Computed values

* one Sn atom filling a single Ir vacancy 0.8 Å beneath the Si-terminated (011) facet of IrSi, unit cell with b < a < c, Sn leaves the site during geometry optimization: BEEF-vdW on rescaled rev-vdW-DF2 geometries (remark: the same calculation in rev-vdW-DF2 missed its lab check on pure metals; reference state: a whole plane shifted sideways, so it may depend on the slab's size; reference state: metastable, as a structure with a displaced host atom lies lower) segregation energy (from the like site 3.5 Å deep, negative if this site is favored) -1.77 eV
* bare Pt(111), one impact of a neutral 6.8 eV Xe atom, incident at 30° from the normal, on a line that passes 1.75 Å from Pt at the top and 1.50 Å from Pt at the top, slab at 0 K, at the moment of the greatest force on the projectile: RPBE on r2SCAN geometries (remark: not checked against measurements; one trajectory, not a mean) potential energy (relative to the slab at rest and the projectile far away) 3.33 eV
* bare Ru(0001) surface, (1,3-cyclohexadiene)(p-cymene)ruthenium adsorbed on a full inhibitor layer of acetylacetone (enol) (bound by Hacac → C5H7O2* + ½ H2; 2.5 per nm²), less one molecule per cell,, slab cell with a surface area of 1.57 nm²: r2SCAN+rVV10 (remark: not checked against measurements) molecular adsorption energy (negative if bound) -1.05 eV
* silicon (Si), H$_\text{i}$-H$_\text{i}$ complex, charge 0, nearly D2d symmetry, local vibrational mode: the 3rd highest of 4, mainly a rattling of the whole H2 molecule: DFT (r2SCAN) share of the mode's kinetic energy (on the other of the defect's two H) 0.53, share of the mode's kinetic energy (on one of the defect's two H) 0.44, angle of the motion from a ⟨100⟩ direction (for the other of the defect's two H) 20 degrees
* Rh(PF$_3$)$_2$ dissociation into Rh(PF$_3$) and PF$_3$ on the Si-terminated (011) surface of MnP-type RhSi (lattice axes b < a < c): r2SCAN+rVV10//rev-vdW-DF2 (remark: this method puts whole depositions too far uphill) reaction energy (each species adsorbed separately) 0.71 eV
* bare Ru(0001) versus methylated amorphous SiO$_2$ (SiOCH model) with 2.8 Si-CH$_3$ per nm² and 1.4 OH per nm², initial uptake of RuO4 after the inhibitor benzotriazole (100 Pa; a layer with a one-molecule gap in each cell wherever it stays), p$_{precursor}$ = 10 Pa: transition-state theory on rev-vdW-DF2//r2SCAN+rVV10 (no better than guessing on published processes) (remark: this method missed its lab check on sticking probabilities; first steps on ideal surfaces, not a film's selectivity; one patch of a glass that a learned potential made; the slab may have a lower form; this approach missed its lab check on selectivity; uptake on Ru(0001) may be too high; uptake on SiOCH may be too low) log10 of the uptake rate on Ru(0001) over that on SiOCH (150 °C) 13.8, log10 of the uptake rate on Ru(0001) over that on SiOCH (250 °C) 11.9, log10 of the uptake rate on Ru(0001) over that on SiOCH (350 °C) 10.6
* Al_4 cluster on an h-BN monolayer, prior to any reaction with the substrate: rev-vdW-DF2 (remark: the same calculation in r2SCAN+rVV10 missed its lab check) energy of the heaped or upright form less the flat-lying form -0.01 eV
* protolytic elimination of HCl from SiHCl$_3$ + CH$_3$CH(CH$_3$)OH to form SiHCl$_2$OCH(CH$_3$)$_2$ in the gas phase: ωB97X-D3(BJ) Si-Cl distance (reacting bond in the first reactant) 2.03 Å, Si-Cl Mayer bond order (reacting bond in the first reactant) 1.22, Hirshfeld charge on the Si in the first reactant 0.35 e, H-O distance (reacting bond in the second reactant) 0.96 Å, H-O Mayer bond order (reacting bond in the second reactant) 0.98
* β-phase ZrF$_4$($\bar{1}$11), reaction Zr(acac)* + F* + Sn(acac)2(g) → Zr(acac)2* + SnF(acac)(g) at a top Zr atom (originally bonded to 6 F), A = 1.80 nm² per surface cell: HSE06-D3(BJ)//r2SCAN+rVV10 (remark: not checked against measurements) reaction energy of the ligand's uptake -0.27 eV
* a-InGaO (In:Ga = 1:1), In atom (bonded to 5 O; 3.34 Å from the defect) at interstitial H (charge -1; as H on metal; nearest metals Ga at 1.7 Å, In at 2.0 Å, Ga at 3.3 Å, In at 3.3 Å and In at 3.4 Å): LAK on r2SCAN geometries (remark: such values missed their lab check, which had only other elements; a learned potential made the glass; usually not the lowest form at this charge) quadrupole coupling C_Q of ¹¹⁵In -224 MHz
* (101) face of alpha-cristobalite SiO$_2$ carrying 4.9 hydroxyls per square nanometre as single silanols, surface O atom (bonded to H, and to C of the adsorbate; accepting an H bond from O, donating an H bond to O; 1.3 Å above the adsorbate-free surface's top heavy atom) beside reacted butanal (turned into C4H9O2 (with OH from the slab, on Si)), at a coverage of 0.61/nm²: r2SCAN+rVV10 (remark: other products may be lower) bond length O-H 0.97 Å, bond length O-C (to the adsorbate) 1.41 Å, hydrogen-bond length from H to its acceptor (donated to O) 1.99 Å, hydrogen-bond length from H to its acceptor (accepted from O) 1.94 Å
* gaseous RuMeCl2⁻, triplet, anion of: dichloro(methyl)ruthenium: ωB97X-D3(BJ) Hirshfeld charge on the Ru atom 0.17 e, Hirshfeld charge on the methyl ligand -0.27 e, least positive Hirshfeld charge on one Cl atom -0.46 e, most positive Hirshfeld charge on one Cl atom -0.45 e, Hirshfeld spin population on the Ru atom 1.84, Hirshfeld spin population on the methyl ligand 0.00
* gaseous TiCpF3, name: (cyclopentadienyl)trifluorotitanium: ωB97X-D3(BJ) Hirshfeld charge on the Ti atom 0.59 e, Hirshfeld charge on the cyclopentadienyl ligand 0.14 e, Hirshfeld charge on each F atom -0.24 e
* aqueous SiH-H on an edge of a ten-atom cage cut from silicon and capped with H, as on a (100) face, initial state, bond at the dash not yet attacked: B3LYP-D4/C-PCM Si-H distance (bond to the leaving group) 1.490 Å
* aqueous cleavage of the Si-O bond of Si(CH3)3-OSi(OH)3 (a cluster model of a silylated oxide or low-k film) by water (helped by F⁻), adduct-free direct pathway, 1 M etchant, 3 added explicit waters: r2SCAN-D4/SMD//B3LYP-D4 (remark: this method missed its lab check; the change with temperature is unreliable) log10 of the Eyring rate per bond in s⁻¹ (80 °C, 1 mol/L of etchant) -5.1
* CH$_2$C(O)CHNCH(ads) → CH$_2$C(O)CHNC(ads) + H(ads) on the Cu(111) surface: rev-vdW-DF2 (remark: this method missed its lab check) activation barrier from the adsorbed reactant 0.95 eV
* unmodified β-Ga$_2$O$_3$(010) surface, reaction Ga* + 3 Hhfac(g) → Ga vacancy holding 3 H + Ga(hfac)3(g) at a top Ga atom (originally bonded to 3 O), A = 1.37 nm² per surface cell: rev-vdW-DF2//r2SCAN+rVV10 (remark: r2SCAN+rVV10 missed its lab check on which materials etch; the surface is metastable, as it has a lower form) overall reaction energy per atom removed -3.80 eV
* wurtzite AlN doped with La (25% of all cation sites), with the dopants filling adjacent c-planes in sequence, Al$_{36}$La$_{12}$N$_{48}$ cell at zero stress, uniform ferroelectric switching through the h-BN-like structure: DFT (r2SCAN) (remark: not checked against measurements) energy of the reversed state relative to the start, with the dopants left in place 0.7 meV per formula unit, spontaneous polarization (half the charge switched along c) 112.8 μC/cm²
* a-InGaO (In:Ga = 1:5), O atom (bonded to 1 In and 2 Ga; 3.68 Å from the defect) at an O vacancy (charge 0; the missing O was bonded to 2 In and 2 Ga; nearest metals In at 2.0 Å, In at 2.0 Å, Ga at 2.1 Å, Ga at 2.5 Å and Ga at 3.1 Å): DFT (r2SCAN) (remark: such values missed their lab check; a learned potential made the glass) quadrupole coupling C_Q of ¹⁷O 5.46 MHz, field-gradient asymmetry η 0.58
* In-Ga-Zn oxide (amorphous, 5:1:6 metal atomic ratio), Zn atom (neighbours O at 1.93, 1.94, 2.05 and 2.38 Å; nearest metal In at 3.01 Å; 1.83 Å from the defect) at an O vacancy (charge +1; the missing O was bonded to 1 In and 3 Zn; nearest metals Zn at 1.8 Å, In at 2.0 Å, Zn at 2.5 Å, Zn at 2.8 Å and Zn at 3.7 Å): HSE06 on r2SCAN geometries (remark: not checked against measurements; a learned potential made the glass; it may ionize in a larger cell; the isotropic part lacks core polarization; this form is never the stable one in HSE06) isotropic ⁶⁷Zn hyperfine coupling 93.0 MHz, principal ⁶⁷Zn hyperfine value (smallest in size) 87.0 MHz, principal ⁶⁷Zn hyperfine value (middle in size) 88.0 MHz, principal ⁶⁷Zn hyperfine value (largest in size) 106 MHz
* substitutional N on the O site in amorphous Ga-Zn-O (Ga:Zn = 1:1), oxygen site, original nearest neighbors: Ga 1.91 Å, Zn 1.98 Å, Zn 2.00 Å, Zn 2.02 Å: hybrid DFT (HSE06) (remark: a learned potential made the glass; not checked against measurements, and a related check on crystals missed; a single hole may be bound too weakly; one site in one model) transition level below conduction band (+1/0) 0.71 eV, transition level below conduction band (0/-1) 1.06 eV, transition level above valence band (+1/0) 1.84 eV, transition level above valence band (0/-1) 1.49 eV
* an isolated pair of neutral Li and Lu atoms, lowest electronic state found: scalar-relativistic r2SCAN highest occupied orbital energy (1.5 Å apart) -4.15 eV, highest occupied orbital energy (1.6 Å apart) -4.04 eV, highest occupied orbital energy (1.8 Å apart) -3.73 eV, highest occupied orbital energy (2 Å apart) -3.39 eV, highest occupied orbital energy (2.2 Å apart) -3.11 eV, highest occupied orbital energy (2.4 Å apart) -2.89 eV
* bare W(110), full inhibitor layer of ethanol (bound by EtOH → C2H5O* + ½ H2), 1.48 nm² cell, 6.7 molecules per nm²: rev-vdW-DF2//r2SCAN+rVV10 (remark: r2SCAN+rVV10 missed its lab check on layers' densities and losses) mean reaction energy per molecule -1.31 eV, reaction energy of putting back the most weakly held molecule -0.90 eV
* atomic Sc adsorbed on Al/Sc-terminated Al3Sc(111): rev-vdW-DF2 shortest bond from adsorbate Sc to surface Al 2.72 Å
* gas-phase dissociation RhCp(C2H4)(CO) → Rh(C2H4)(CO) + Cp: B2GP-PLYP-D3(BJ)//ωB97X-D3(BJ) (remark: not checked against measurements) bond dissociation energy at 0 K 3.97 eV
* gas-phase reaction Al(iPr-amd)Cl2 → AlCl2 + iPr-amd, iPr-amd: N,N'-diisopropylacetamidinate: optB88-vdW//PBE0-D3(BJ) (remark: not checked against measurements) reaction enthalpy at 298 K 490.7 kJ/mol
* gas-phase dissociative electron attachment e⁻ + PPhCl2 → PPhCl⁻ + Cl: r2SCAN-D4//ωB97X-D3(BJ) (remark: not checked against measurements) thermochemical threshold energy at 0 K 1.58 eV
* free pair of neutral hydrogen and gallium atoms, pair energy minus the sum of the isolated-atom energies, lowest state found: scalar-relativistic r2SCAN (remark: not checked against measurements) interaction energy (1.2 Å apart) -0.805 eV, interaction energy (1.3 Å apart) -1.820 eV
* CaF2-type cobalt disilicide, Zn$_\text{Co}$: DFT (PBEsol) (remark: not checked against measurements) change in formation energy at a hydrostatic volume change of -1.5% 128 meV, change in formation energy at a hydrostatic volume change of +1.5% -128 meV, change in formation energy at -2% biaxial strain in the (001) plane 140 meV, change in formation energy at +2% biaxial strain in the (001) plane -138 meV, change in formation energy at -1% strain under uniaxial stress along [100] 21 meV, change in formation energy at +1% strain under uniaxial stress along [100] -20 meV
* Mg-Sn co-doped h-BN-like AlN (4.17% Mg, 4.17% Sn of cation sites), constrained to be planar, fully relaxed Al$_{44}$Mg$_2$Sn$_2$N$_{48}$ supercell, one special quasi-random structure: r2SCAN+rVV10 effective coordination number of N 4.6, mean bond length of N 1.957 Å
* amorphous InGaZnO4, O atom (bonded to 1 In, 1 Ga and 1 Zn; 3.32 Å from the defect) at an O vacancy (charge +2; the missing O was bonded to 2 Ga and 1 Zn; nearest metals Ga at 2.1 Å, Zn at 2.2 Å, Ga at 2.6 Å, Zn at 3.0 Å and In at 3.2 Å): LAK on r2SCAN geometries (remark: such values missed their lab check; a learned potential made the glass) quadrupole coupling C_Q of ¹⁷O 5.04 MHz
* the reaction CO2* → CO* + O* on Al/Ni-terminated NiAl(110): r2SCAN+rVV10//rev-vdW-DF2 (remark: not checked against measurements) reaction energy (each species adsorbed separately) -0.66 eV